formula	symmetry	method	Rb-site bond length averaged over the 9 nearest neighbours [Å]
CsRbGe2F6	Pm	HSE06	3.125